DFT-PBEsol predicts that the band of the O-H stretch of weakly hydrogen-bonded OH bonded to B (one mode per cell) at the reacting site before the step B-O-H* + Hf(NMe2)4 → B-O-Hf(NMe2)3* + HNMe2 (earlier: BCl3 binds at O-H and loses Cl as HCl, then H2O replaces the grafted group's Cl with OH, releasing HCl (twice)) on α-cristobalite SiO2(101) with 4.9 single silanols per nm² (1.6 nm² cell) (remark: not checked against measurements; rough, from few k-points) has an infrared intensity (per cell, summed over both in-plane directions) of 200 km/mol.
RPBE//r2SCAN+rVV10 predicts that a neutral N atom on Si's site in clean Si(001)-2×1, with its top two layers of Ge (2.36 nm² cell) (remark: r2SCAN+rVV10 missed its lab check; includes a rearrangement of the surface; the dopant has lost some of that site's bonds) has a segregation energy from the ninth atomic layer to the third atomic layer (between the dimer rows) (negative if favourable) of -0.19 eV.
RPBE gives diffusion of the pair of substitutional Ti and a vacancy on Si sites along the (114)[1-10] symmetric tilt grain boundary in C11b WSi2 (remark: not checked against measurements) a migration barrier (along [1-10]) of 2.11 eV, a migration barrier (along [22-1]) of 4.05 eV, a migration barrier in the easiest direction minus the bulk's of 0.93 eV and a migration barrier in the easiest direction minus the bulk's, plus the segregation energy of -1.63 eV.
ωB97M-V//ωB97X-D3(BJ) predicts that the gas-phase dissociation LaEt2(OH) → LaEt(OH) + C2H5 (remark: not checked against measurements) has a bond dissociation energy at 0 K of 2.63 eV.